First-principles data

The (100) surface of Mg2Zn3S4Se in I-4m2 (3.9 Å film) was studied in HSE06 hybrid DFT, where its ionization energy equals 6.80 eV.
A sheet of Hf4ZrS4Se6 in Cm (1 layer) was studied in DFT-LDA, where its ionization energy equals 5.96 eV.
the ordered In$_{0.5}$Ga$_{0.5}$P (11-20) surface in P3m1 (8.0 Å film) was studied in rev-vdW-DF2, where its ionization energy equals 5.58 eV.
Within HSE06 hybrid DFT, the TaRuO$_4$ (110) surface in I4$_1$md (9.6 Å film) is found to have an ionization energy of 7.28 eV.
Within r2SCAN meta-GGA, the MgPb$_4$Se$_5$ (100) surface in C2/m (6.1 Å film) is found to have an ionization energy of 4.76 eV.
Within PBEsol+D3(BJ), the Ga$_2$SiS (110) surface in I-42d (9.8 Å film) is found to have an ionization energy of 5.16 eV.
A 2D slab of Sb$_2$STe$_2$ was studied in HLE16 (remark: doubtful), where its ionization energy equals 6.95 eV.
Within DFT (PBEsol), the SrWO$_4$ (010) surface in P2/c (5.8 Å film) is found to have an ionization energy of 6.99 eV.